DFT (LDA) run on rock-salt MgSe (space group Fm-3m), (001) surface, 5.4 Å film finished: IP = 5.75 eV
DFT-PBE run on Ni2Cu3, (001) film, about 13 Å thick ({110} on the underlying cubic axes) finished: magnetic moment per atom = 0.04 μB per atom
PBE+D3 run on CdZn3S2Se2 (space group P3m1), neutral Se vacancy (next to 3 Cd and 1 Zn), 32-atom cell, from the pure elements finished: ΔE_f = 1.68 eV
vdW-DF-cx run on GeBi2Te4 (space group R-3m), sheet, 1 layer thick finished: IP = 5.27 eV
RPBE run on VZn3 (space group Pm-3m) finished: near-Fermi-level density of states (DOS, window half-width ≈ 0.4 eV) = 0.493 states/eV per atom
DFT (LDA) run on (001)-oriented α-cristobalite silicon(IV) oxide surface, t_film = 7.0 Å finished: conduction band minimum below the vacuum level = 4.81 eV [observed: SiO2 (phase not stated): electron affinity 0.9 eV]
DFT-PBEsol run on manganese monophosphide, (100) film, about 10 Å thick, with tellurium in place of the outermost phosphorus finished: near-Fermi-level density of states (DOS, window half-width ≈ 0.2 eV) = 0.756 states/eV per atom, spin polarisation near the Fermi level = -31.42 %, largest local spin magnetic moment μ_spin = 2.582 Bohr magnetons
DFT-PBE run on (100)-oriented Co2NiSi6 surface (space group I4/mmm), t_film = 3.8 Å finished: E_vac − E_F = 4.78 eV
DFT-PBE run on CdHg3Sb4S8Cl4 (space group Pm) finished: effective mass of electrons = 0.36 m0
PET-OMat-S (machine-learned potential) run on (010)-oriented marcasite iron ditelluride surface, t_film = 6.2 Å finished: surface formation energy = 0.63 J/m2
HSE06@PBE run on pyrochlore yttrium zirconate finished: theoretical E_gap = 4.60 eV
DFT-PBEsol run on 9R Li (space group R-3m), neutral Li vacancy (site 1 of 2), 48-atom cell finished: average nearest-neighbor outward relaxation at the defect site = -0.034 angstrom, displacement d_max of the most displaced host atom = 0.069 angstrom